First-principles data

RbNa intermetallic (Pm3̄m, cubic) by optB88-vdW (remark: doubtful) => mixing enthalpy (reference states: Rb and Na, both in space group Im3̄m) -23.57 meV/atom